With ωB97M-V//ωB97X-D3(BJ), we obtain for gaseous WCl2(OH) (name: dichloro(hydroxo)tungsten) (remark: a ground state's spin is unsure) a tungsten 5d content of the orbital containing the added electron in the relaxed negative ion of 57 %, a tungsten 6s content of the orbital containing the added electron in the relaxed negative ion of 36 %, an added-electron orbital character not attributable to occupied free-atom shells (geometry-optimized anion) of 5 % and a root-mean-square radius of the excess electron's orbital at the optimized anion geometry of 1.9 angstrom.
With PBE0-D3(BJ)//ωB97X-D3(BJ), we obtain for the gas-phase dissociative ionization e⁻ + Ir(thd)(CO) → Ir(CO)⁺ + thd + 2 e⁻ (thd: 2,2,6,6-tetramethyl-3,5-heptanedionato) (remark: not checked against measurements) an Eth (thermochemical, 0 K) of 12.27 eV.
Calculations on gaseous MoMe(CO)⁻ (quintet, anion of: carbonyl(methyl)molybdenum) with ωB97M-V//ωB97X-D3(BJ) (remark: a ground state's spin is unsure) yield an electronic energy difference (triplet minus quintet) of 0.15 eV.
Calculations on initially clean monoclinic HfO2(-111) with 1.5 O per nm² each replaced by 2 Br (A = 1.31 nm² per surface cell) with HSE06//r²SCAN+rVV10 yield a vacuum-level shift ΔE_vac from the unmodified surface, with the slab-interior potential as reference of 0.71 eV.
Calculations on an O atom (bonded to 3 Ga; 3.13 Å from the defect) at interstitial H (charge -1; as a hydroxyl; nearest metals Ga at 2.3 Å, Ga at 2.5 Å, Ga at 2.6 Å, Ga at 2.9 Å and Ga at 3.2 Å) in Ga2O3 with an amorphous structure with HSE06 on r²SCAN geometries (remark: such values missed their lab check; a learned potential made the glass; metals trap two of the electrons, and in HSE06 such forms are almost never as stable as charge +1; includes a lasting rearrangement of the glass) yield an oxygen-17 quadrupolar coupling C_Q of 6.52 MHz.
Calculations on Cs5Hg19 (I4/m) (relaxed using the r2SCAN functional) with r²SCAN + Boltzmann transport with a constant mean free path (remark: not checked against measurements) yield a [ρ(B) − ρ(0)]/ρ(0) (orbital, B ⊥ J, mean of three axes, Bλ = 100 T nm) of 6.2 %, a [ρ(B) − ρ(0)]/ρ(0) (orbital, B ⊥ J, mean of three axes, Bλ = 1000 T nm) of 95 %, a longitudinal orbital magnetoresistance Δρ/ρ at Bℓ = 100 T nm, averaged over three axes of 2.3 % and a longitudinal orbital magnetoresistance Δρ/ρ at Bℓ = 1000 T nm, averaged over three axes of 27 %.
With scalar-relativistic r²SCAN, we obtain for an isolated system of one neutral molybdenum atom and one neutral palladium atom (lowest state found, positive when the dipole vector (− to +) points toward Pd) a μ(R = 0.7 Å) of -3.41 D, a μ(R = 0.8 Å) of -3.24 D, a μ(R = 0.9 Å) of -3.47 D, a μ(R = 1 Å) of -3.67 D, a μ(R = 1.1 Å) of -3.72 D and a μ(R = 1.2 Å) of -0.20 D.
With LAK ΔSCF on r²SCAN geometries, we obtain for an O atom (neighbours Ga at 1.87 Å (which has 5 O), Zn at 2.05 Å (4 O), In at 2.14 Å (6 O), Zn at 2.17 Å (5 O); 3.65 Å from the defect) at interstitial H (charge -1; as H on metal; nearest metals In at 1.9 Å, Zn at 1.9 Å, Zn at 2.5 Å, In at 3.2 Å and In at 3.3 Å) in amorphous InGaZnO4 (cooled at 3 K/ps) (remark: not checked against measurements; a learned potential made the glass; usually not the lowest form at this charge; includes a lasting rearrangement of the glass; without the cell's charged background, about 0.2 eV higher per unit of positive charge) a ΔBE(O 1s) relative to the O mean in the defect-free film of -0.85 eV.
Calculations on the reaction Y* + F* + Hacac(g) → Y(acac)* + HF(g) at a top Y atom (originally bonded to 3 O and 3 F) on fluorinated bixbyite Y2O3(111), with 3.1 F per nm² (1.94 nm² cell) with HSE06-D3(BJ)//r²SCAN+rVV10 (remark: not checked against measurements; a state may be metastable) yield an energy change on ligand uptake of 0.11 eV.
With HSE06-D3(BJ)//r²SCAN+rVV10 with a CCSD(T) cluster correction, we obtain for the etch step (*O)3SiF + HCl(g) + H2O(g) → (*O)2SiClF + *OH + H2O(g) (HCl breaking the Si-O back bond, with H2O as the proton's relay) on α-cristobalite SiO2(101) with 4.9 single silanols per nm² (1.63 nm² cell) (remark: not checked against measurements) a pre-reaction coadsorption energy of the two molecules (negative values indicate binding) of -0.68 eV, an overall reaction energy (isolated reactants to isolated products) of 0.94 eV and an energy change on forming the adsorbed products from the separated reactants of 0.42 eV.
Calculations on iron interstitial embedded in the layer of an unsupported 2H-MoSe2 monolayer with rev-vdW-DF2 (remark: the same atoms are lower as another defect; such values missed their lab check) yield an ε(0/+) − Ev of 0.48 eV, an Ec − ε(0/+) of 1.01 eV, an ε(+1/0) vs. vacuum of -5.05 eV, an ε(-/0) − Ev of 0.99 eV, an Ec − ε(-/0) of 0.51 eV and an ε(0/-1) vs. vacuum of -4.55 eV.
Calculations on the gas-phase dissociation GaPhCl2⁻ → GaPhCl⁻ + Cl with ωB97M-V//ωB97X-D3(BJ) (remark: not checked against measurements) yield a dissociation energy (T = 0 K) of 3.47 eV.
Calculations on aqueous Si–O cleavage of Si(OH)2F-OH by the HF/H3O⁺ pair (associative mechanism, 3 additional explicit waters, preformed etchant complex at 1 mol/L) with LC-ωPBE-D3(BJ)/SMD//B3LYP-D4 (remark: this method missed its lab check) yield a Gibbs free energy of activation ΔG‡ at 25 °C for the greatest climb from the reactants or any previously reached minimum of 51.4 kJ/mol and a log10 of the Eyring rate constant per bond (s⁻¹) at 25 °C and 1 M preassociated etchant of 3.8.
With DD-r²SCAN, we obtain for the Zn_i defect in diamond cubic Si (total magnetization (μB): 0 for q = +2, 1 for q = +1) (remark: such barriers missed their lab check, and real ones can be far lower) a classical thermal barrier for hole capture from the 1D configuration-coordinate model, starting charge state +1 of 1.22 eV and a Marcus barrier for hole capture in charge state +1 of 1.35 eV.
With HSE06 on r²SCAN geometries, we obtain for an In atom (bonded to 4 O; 3.77 Å from the defect) at an O vacancy holding one H (charge +1; as H on metal; the missing O was bonded to 3 In; nearest metals In at 2.2 Å, In at 2.2 Å, In at 2.3 Å, In at 3.8 Å and In at 3.8 Å) in In2O3 with an amorphous structure (remark: such values missed their lab check, which had only other elements; a learned potential made the glass) a C_Q(¹¹⁵In) of -254 MHz.
With transition-state theory on r²SCAN+rVV10 (no better than guessing on published processes), we obtain for the initial uptake of RuO4 after the inhibitor C6H6 (100 Pa; a layer with a one-molecule gap in each cell wherever it stays) on bare Ru(0001) versus amorphous SiO2 with 4.1 OH per nm² (precursor at 10 Pa) (remark: this method missed its lab check on sticking probabilities; first steps on ideal surfaces, not a film's selectivity; one patch of a glass that a learned potential made; the limits are for a further step that takes 1 s or no time; the slab has a lower form; this approach missed its lab check on selectivity; uptake on Ru(0001) may be too high) a log10 uptake-rate ratio, Ru(0001) over SiO2, at 150 °C (lower bound) of 11.3, a log10 uptake-rate ratio, Ru(0001) over SiO2, at 250 °C (lower bound) of 10.0, a maximum log10 ratio of uptake rates, Ru(0001) over SiO2, at 150 °C (upper bound) of 23.4 and a maximum log10 ratio of uptake rates, Ru(0001) over SiO2, at 250 °C (upper bound) of 22.0.
With r²SCAN+rVV10, we obtain for the reaction NH2* + FC6H4NH2 → C6H5FN* + NH3 on amorphous Si3N4 with 4.3 NH2 and 4.3 NH per nm² (1.16 nm² cell) (remark: this method missed its lab check on barriers; its edge-sharing tetrahedra may be unusually reactive; one patch of a glass that a learned potential made; the adsorbed and transition states count from slightly different forms of the surface; the slab has a lower form) an activation barrier from the adsorbed state of 1.82 eV.
With ωB97M-V/C-PCM//B3LYP-D4, we obtain for the SiON wet-etch step in which H3PO4 cleaves the Si-N bond of the model cluster Si(NHSiH3)(OSiH3)(OH)-NHSiH3 in water (3 additional explicit water molecules, 1 M etchant, associative mechanism) (remark: this method missed its lab check) a relative Gibbs energy of the pre-reactive complex (25 °C, separated reactants as zero) of 33.3 kJ/mol, a first transition-state free energy referenced to the reactants at infinite separation (silicon–oxygen bond formation, 25 °C) of 43.0 kJ/mol, a Gibbs free energy of the intermediate (adduct) relative to the separated reactants at 25 °C of 9.7 kJ/mol, a Gibbs energy at 25 °C of the second transition state, where the silicon–nitrogen bond breaks, referenced to infinitely separated reactants of 17.8 kJ/mol and a relative free energy of the product complex (PC) at 25 °C, with the sum of the isolated reactants set to zero of -21.2 kJ/mol.
With r²SCAN, we obtain for the Σ41 (910)[001] symmetric tilt grain boundary in bcc Mo (remark: may depend on the cell's size) a radius of the largest sphere that contains no nucleus of 2.33 angstrom.
With ωB97M-V//PBE0-D3(BJ), we obtain for the gas-phase reaction Ag(iPr-amd) → Ag + iPr-amd (iPr-amd: N,N'-diisopropylacetamidinato) (remark: not checked against measurements) a bond-breaking enthalpy at 298 K of 208.4 kJ/mol, a Gibbs free energy change of the reaction at 298 K and 1 bar of 169 kJ/mol, a Gibbs free energy change of the reaction at 500 K and 1 bar of 140 kJ/mol and a Gibbs free energy change of the reaction at 700 K and 1 bar of 112 kJ/mol.
Calculations on wurtzite Al0.75Sc0.25N with Mg on 18.8% of the cation sites and compensating vacancies on 6.25% of the N sites (fully relaxed Al27Sc12Mg9N45 supercell, one special quasi-random structure) with r²SCAN+rVV10 yield a longitudinal wave velocity along the c axis at constant electric displacement of 7.25 km/s.
Calculations on the Cu_C defect in ZrC (Fm-3m) with r²SCAN yield a Bader charge on Cu of -0.96 e, a Cu magnetic moment of 0.0 Bohr magnetons, a defect relaxation volume of 10.0 Å^3 and a closest Cu-Zr contact of 2.54 angstrom.
With r²SCAN, we obtain for a free-standing 3.1 nm thick (111) film of Cu (Fm-3m) (15 atomic layers thick, top surface covered by an ordered nitrogen overlayer at 9 atoms nm⁻²) (remark: this method missed its lab check on elements' work functions; the adsorbed layer is unstable against desorbing as molecules) an electron work function W, mean of the top and bottom sides of 5.74 eV.
With HSE06, we obtain for a V_O-V_O pair in rock-salt MgO (most favourable atomic arrangement for each defect charge) (remark: the supercell may bias an open shell's anisotropy; not checked against measurements) a (+1/0) charge transition level above the VBM at -1.5% hydrostatic volume change of 4.028 eV, a (+1/0) charge transition level above the VBM at +1.5% hydrostatic volume change of 4.039 eV, an Ev-referenced +1/0 charge-state transition energy at -2% biaxial strain in the (001) plane, most favourable orientation of 3.985 eV, an Ev-referenced +1/0 charge-state transition energy at +2% biaxial strain in the (001) plane, most favourable orientation of 4.016 eV, a thermodynamic transition level (+1/0) relative to the valence band maximum, uniaxial stress along [110] giving -1% strain, energetically preferred orientation of 4.009 eV and a thermodynamic transition level (+1/0) relative to the valence band maximum, uniaxial stress along [110] giving +1% strain, energetically preferred orientation of 3.992 eV.
Calculations on O-site Cl in amorphous Ga-Zn mixed oxide ([Ga]:[Zn] = 1:2) (parent site O, CN = 4: Ga 1.89 Å, Zn 1.96 Å, Zn 2.01 Å, Zn 2.02 Å, Fermi level: CBM, references: ½Cl2, ½O2) with r²SCAN (remark: a learned potential made the glass; not checked against measurements; one site in one model; in a larger cell the conduction band may take its electrons; the ion has left its site, so it's more like an interstitial near a neutral vacancy; includes a lasting rearrangement of the glass) yield an E_f (q = -1) of 2.60 eV.
With ωB97M(2) with measured sublimation enthalpies and rev-vdW-DF2's formation energy of the solid, we obtain for the reaction 5 TaF5(g) + 37/4 SiHCl3(g) + 37/4 H2(g) → Ta5Si3(s) + 25/4 SiF4(g) + 111/4 HCl(g) (remark: the same calculation in ωB97M-V missed its lab check) a ΔH_298K for the reaction of 9.60 eV.
With LAK on r²SCAN geometries, we obtain for the O atom (of those within 4 Å) whose 1s level changes most at an O vacancy (charge 0) in amorphous In-Ga-Zn-O (In:Ga:Zn = 2:1:3) (remark: such values missed their lab check; a learned potential made the glass; some sites may ionize in a larger cell; some sites include a lasting rearrangement of the glass) a site-averaged magnitude of C_Q for ¹⁷O (8 sites) of 3.51 MHz, a 8-site minimum of the magnitude of C_Q = eQV_zz/h for O-17 of 1.73 MHz, a max abs(C_Q) of ¹⁷O over 8 sites of 4.89 MHz and a standard deviation (1σ) of the magnitude of the ¹⁷O quadrupolar coupling constant C_Q over 8 sites of 1.18 MHz.
With LDA on r²SCAN geometries, we obtain for the antiphase boundary on (110) in InSb (F-43m) (after in-plane translation away from the ideal configuration, under 2% in-plane biaxial compression) (remark: not checked against measurements) a fault energy per unit area of 206 mJ/m².
With HISS, we obtain for a V_Ga-Sc_Ga pair in wurtzite GaN (P6_3mc) (total magnetization (μB): 2 for q = -1, 1 for q = -2) (remark: such values missed their lab check) a vertical emission energy for radiative electron capture at charge state -1 of 1.07 eV, a vertical photoionization energy for electron emission from charge state -2 of 2.52 eV, a vertical emission energy for radiative hole capture at charge state -2 of 1.54 eV and a vertical photoionisation energy for hole release from charge state -1 of 2.99 eV.
With r²SCAN with HSE06 band edges, we obtain for the Ti_Zr defect in ZrSiO4 (I4_1/amd) (μi = μi(pure element) for every species) (remark: not checked against measurements) a formation energy (EF = Eg/2) of 2.57 eV and a lowest-formation-energy charge state at midgap of 0.00 e.
With transition-state theory on r²SCAN+rVV10, we obtain for the reaction HfCl4 → HfCl3* + Cl* at a full inhibitor layer of acetic acid (bound by AcOH → C2H3O2* + ½ H2; 7.4 per nm²), less one molecule per cell, on clean (110) surface of tungsten (10 Pa gas pressure, 1.48 nm² cell) (remark: not checked against measurements; the inhibitors move aside, over an unknown barrier; the product can fall back, so it assumes a further step that takes 1 s; with estimated vibrations) a log10 of the site-normalized net reaction rate in s⁻¹ at 150 °C, with competing channels neglected of -19.8, a log10 of the site-normalized net reaction rate in s⁻¹ at 250 °C, with competing channels neglected of -18.3 and a log10 of the site-normalized net reaction rate in s⁻¹ at 350 °C, with competing channels neglected of -17.6.
Calculations on an O atom (neighbours Zn at 1.91 Å (which has 3 O), Zn at 1.97 Å (4 O), Zn at 2.01 Å (4 O), Zn at 2.03 Å (3 O); 2.7 Å from the defect) at an O vacancy (charge +1; the missing O was bonded to 4 Zn; nearest metals Zn at 1.9 Å, Zn at 2.1 Å, Zn at 2.3 Å, Zn at 3.1 Å and In at 3.5 Å) in amorphous In-Ga-Zn-O (In:Ga:Zn = 1:1:4) with HSE06 on r²SCAN geometries (remark: not checked against measurements; a learned potential made the glass; this form is never the stable one in HSE06) yield an isotropic hyperfine interaction constant of the ¹⁷O nucleus of -96.0 MHz, a ¹⁷O hyperfine coupling Axx (smallest-magnitude principal value) of -79.0 MHz, a principal value of A(¹⁷O) with the second-largest magnitude of -79.0 MHz and a ¹⁷O HFC tensor principal value of greatest magnitude of -130 MHz.